First-principles data

At the HSE06@PBE level, the (100) surface plane of MgSiO3 [#12] (20.7 Å thin film) shows an ionisation energy of 7.93 eV.

According to PBEsol, the (10-10) surface plane of ZrNbC2 [#166] (5.6 Å thin film) has a workfunction of 3.92 eV.

According to PBEsol, TiNb2AlC2 [#156] has a density of states within about 0.4 eV of the Fermi energy of 0.339 states/eV per atom.

At the PBE level, the (001) surface plane of cubic CsO4Cl (4.0 Å thin film) shows an ionisation energy of 6.78 eV.

At the PBEsol level, the (100) surface plane of PtNiGe2 [#31] (3.6 Å thin film) shows a density of states within about 0.4 eV of the Fermi energy of 0.469 states/eV per atom.

According to optB88-vdW, a sheet of GeBiInSe4 (remark: doubtful: it includes the strain energy of another functional's geometry) has an E_form of -0.35 eV atom⁻¹.

According to PBE, the (110) surface of chalcopyrite ZnSiP2 [I-42d] (13.4 Å film) has an ionisation energy of 5.54 eV.

According to PBE, Pb2MoWO8 [#82] (remark: doubtful: it includes the strain energy of another functional's geometry) has a mixing energy relative to PbMoO4 and PbWO4 in the I41/a structure of 0.149 meV atom⁻¹.

According to r²SCAN, neutral antisite Y on the Al sublattice in YAl2 [#227] (cell size N_atoms = 24) has an average nearest-neighbor outward relaxation at the defect site of 0.103 angstrom and a maximum change in position of a host atom of 0.105 angstrom.

According to HSEsol, a sheet of AsP [C2] (3 layers) has an ionisation energy of 4.64 eV.

At the PBE level, Pb incorporated on the In sublattice (site 4 of 4) in In2GaN3 [#156] (site fraction 1/12) (remark: doubtful: it includes the strain energy of another functional's geometry) shows a substitution energy of 1.93 eV.

According to PBE, a 2D sheet of NbWReS6 has an electron affinity χ of 4.43 eV.

At the PBEsol level, GeSiO4 [#20] shows a calculated largest Eg near the Fermi energy of 4.152 eV and a calculated E_LUMO − E_HOMO of 4.152 eV.

At the r²SCAN level, Sn3Ge3Si2 [#42] (remark: doubtful: so small a gap may close between the k-points) shows a calculated electronic band gap of 0.09 eV.

According to PBEsol, Fe incorporated on the Co sublattice in Co2ZrSi2 [#139] (10% Fe substitution) has a density of states within about 0.4 eV of the Fermi energy of 0.577 states/eV per atom.

According to PBE, In2AlPAs2 [Cm] has a unit cell dimension a of 13.92 angstrom, a unit-cell parameter b of 4.212 angstrom and a cell length c of 5.954 angstrom.

At the MACE-MPA-0 (machine-learned potential) level, Al2SbAs [#115] shows a bulk modulus B0 of 60 GPa.

According to PBEsol, a neutral V vacancy in V2HfSi [Fm-3m] (32-atom cell, from the pure elements) (remark: doubtful) has an energy of formation of 0.71 eV.

According to HSE06@PBE, a sheet of In2TeSe [R3m] (1 layer) has a calculated minimum direct band gap of 1.786 eV.

Measurements on LaCu2Ge2 (I4/mmm) find a = 4.265, c = 10.17 Å (CeAl2Ga2 type). At the PBE level, LaCu2Ge2 [I4/mmm] shows a unit cell dimension a of 4.240 angstrom and a cell length c of 10.22 angstrom.

At the PET-OMat-S (machine-learned potential) level, tetragonal BaNi2As2 [I4/mmm] shows a V/N of 20.3 Å³ per atom.

According to r²SCAN, the (100) surface plane of TaW2Si6 [#12] (4.0 Å thin film) has a density of states within about 0.2 eV of the Fermi energy of 0.781 states/eV per atom.

At the PBE level, a 2D sheet of SnGeSe2 [#26] (1 ML) (remark: doubtful) shows an electron affinity χ of 3.69 eV.

According to PBEsol, Cu incorporated on the Mg sublattice (6-fold site) in alpha-Mg3Bi2 (site fraction 1/18) has a unit cell dimension a of 4.647 angstrom, a cell length c of 7.240 angstrom, a mean dopant-site bond length (CN = 6) of 2.975 angstrom and a volume change per atom of -1.647 %.

At the r2SCAN+rVV10 level, the (110) surface plane of zircon-type ScPO4 [#141] (4.7 Å thin film) shows an electron affinity χ of 3.51 eV.

At the LAK level, the (010) surface plane of BiSbSeTe2 [#8] (8.5 Å thin film) shows a calculated minimum direct band gap of 0.765 eV.

At the PBEsol level, the (110) surface plane of AgCu2Al3 [#10] (9.5 Å thin film) shows a calculated electronic band gap of 0.00 eV.

At the PBEsol level, the (010) surface plane of orthorhombic Co2P (6.9 Å thin film) shows a calculated electronic band gap of 0.00 eV.

According to PBEsol, SnPb2GeSe4 [#123] has an E_form of -0.39 eV atom⁻¹.

At the r2SCAN+D3(BJ) level, α-Ga2O3 [R-3c] shows a harmonic mean of the directional hole effective masses of 1.366 m₀.

According to MACE-MPA-0 (machine-learned potential), the (100) surface plane of ScAlN2 [#12] (19.7 Å thin film) has a γ_surf of 1.07 J m-2.

According to PBEsol, YSc4N5 [Immm] has a V/N of 11.8 Å³ per atom.